DFT results

Formula & Symmetry & System & Theory & Remark & Result \\
\hline
AgAlGeO4 & I-4 & -1.2% biaxial strain in the (001) plane & CHGNet 0.3.0 (machine-learned potential) & - & elastic strain energy 0.744 meV atom⁻¹; average in-plane stress (σ$_{xx}$ + σ$_{yy}$)/2 (tensile > 0) -0.700 GPa \\
SiO2 & Fd-3m & +1.5% uniaxial strain along [111] & MACE-MPA-0 (machine-learned potential) & - & elastic strain energy 2.534 meV atom⁻¹; uniaxial stress (tension positive) 3.152 GPa \\
AlO$_3$Ti & R$\bar{3}$, No. 148 & +1.5% biaxial strain in the (0001) plane, other dimensions held & DFT-r2SCAN & doubtful & elastic strain energy 6.985 meV atom⁻¹ \\
Ce-Pt-In compound CePt$_4$In & F$\bar{4}$3m & +2% biaxial strain in the (001) plane, other dimensions held & DFT-PBEsol & - & elastic strain energy 17.34 meV atom⁻¹; average in-plane stress (σ$_{xx}$ + σ$_{yy}$)/2 (tensile > 0) 7.230 GPa \\
In$_7$Te (indium telluride) & Fm$\bar{3}$m & -1.6% uniaxial strain along [111] & PET-OMat-S (machine-learned potential) & - & elastic strain energy 0.621 meV atom⁻¹; uniaxial stress (tension positive) -0.422 GPa \\
Zr-Cu-Al compound ZrCuAl & Imma & +3% uniaxial strain along [010], other dimensions held & EAM (force field) & - & elastic strain energy 6.351 meV atom⁻¹; uniaxial stress (tension positive) 4.007 GPa \\
ordered In$_{0.25}$Al$_{0.75}$Sb$_{0.25}$As$_{0.75}$ & P3m1 & +2% biaxial strain in the (0001) plane, other dimensions held & PET-MAD-S 1.6 (machine-learned potential) & - & elastic strain energy 9.185 meV atom⁻¹; average in-plane stress (σ$_{xx}$ + σ$_{yy}$)/2 (tensile > 0) 2.741 GPa \\
alpha-quartz GeO$_2$ & - & -0.75% uniaxial strain along [1-100] & DFT-r2SCAN & - & elastic strain energy 0.226 meV atom⁻¹; uniaxial stress (tension positive) -0.391 GPa \\